DFT results

Within r²SCAN, a (101)-oriented surface of Nb<sub>5</sub>S<sub>4</sub> (I4/m) (12.5 Å slab) is found to have a workfunction of 3.7 eV. Within HISS, the (100) surface of YPt2GaGe (P4/nmm) (4.1 Å film) is found to have a workfunction of 3.9 eV. Within HISS, the (11-20) surface of Zr4CN3 (P-3m1) (6.4 Å film) is found to have a workfunction of 3.6 eV. Within r²SCAN+D3(BJ), a freestanding sheet of Sn<sub>2</sub>VSe<sub>6</sub> (R-3) (2-layer) (remark: not the ground state; doubtful) is found to have a workfunction of 5.8 eV. The (110) surface of ZrNbRu2 (Fm-3m) (4.5 Å film) was studied in GGA-PBEsol, where its workfunction equals 4.1 eV. A (001)-oriented surface of Zn<sub>3</sub>Ag<sub>4</sub>Zr<sub>2</sub> (Fmmm) (20.1 Å slab) was studied in HSE, where its workfunction equals 4.5 eV. A (111)-oriented surface of cubic Al<sub>3</sub>Ti (11.4 Å slab) was studied in r²SCAN, where its workfunction equals 4.5 eV. Within LDA, the (10-10) surface of Mn2Ge (P63/mmc) (3.6 Å film) is found to have a workfunction of 4.0 eV. A (101)-oriented surface of Sn<sub>2</sub>ZnGd (P4/nmm) (11.9 Å slab) was studied in r²SCAN, where its workfunction equals 4.5 eV. A (11-20)-oriented surface of Ta<sub>3</sub>HfC<sub>2</sub>As<sub>2</sub> (P3m1) (5.0 Å slab) was studied in r²SCAN+SOC, where its workfunction equals 4.2 eV. A (001)-oriented surface of Ga<sub>4</sub>NiCa (Pmma) (6.8 Å slab) was studied in HSE (remark: doubtful), where its workfunction equals 3.5 eV. Within HISS+SOC, a freestanding sheet of MoTaS<sub>4</sub> (Pmma) (3-layer) is found to have a workfunction of 6.3 eV.